1. rhodium silicide (P2_13), isolated [111] wire in vacuum, 1.04 nm in diameter,, wire stoichiometry Rh27Si27, 54 atoms in the 1D unit cell, temperature 300 K, axial current flow: RPBE on rescaled r2SCAN geometries (remark: not checked against measurements; partly reconstructed from the ideal cut) ballistic conductance for a Fermi level shift of -0.2 eV 1.53 G₀, ballistic conductance for a Fermi level shift of -0.1 eV 1.02 G₀, ballistic conductance for a Fermi level shift of +0.1 eV 1.32 G₀, ballistic conductance for a Fermi level shift of +0.2 eV 1.64 G₀
2. 3C-SiC (F-43m), B on C's site, 3C polytype, charge +1, spin 1, about C3v symmetry, nucleus: Si with 3 C at 1.89 Å and 1 B at 1.93 Å, 1.93 Å from the atom with the most spin: DFT-HSE06 (remark: the ground state is unsure; the isotropic part lacks core polarization) ²⁹Si principal hyperfine coupling constant (smallest in magnitude) 19.1 MHz, median-magnitude eigenvalue of A(²⁹Si) 19.1 MHz, largest-magnitude principal component of A(²⁹Si) 20.8 MHz
3. adsorbed CH3NC on Al/Ir-terminated IrAl(110): RPBE//rev-vdW-DF2 (remark: the same calculation in rev-vdW-DF2 missed its lab check) formation energy E_f with respect to gaseous CH4, NH3 and H2 2.72 eV
4. indium gallium zinc oxide (R3m), Pt atom occupying a Zn lattice site, ordered structure, charge state +2, 2 unpaired electrons: DFT-r2SCAN off-center displacement of Pt 0.17 angstrom